{"formula": "Ti3Se4", "sg": "P63/m", "xc": "r2SCAN meta-GGA", "density [g/cm³]": 5.00, "energy above competing phases [meV/atom]": -31, "cohesive energy [eV/atom]": 4.82, "states at Fermi level [per eV per atom]": 0.38}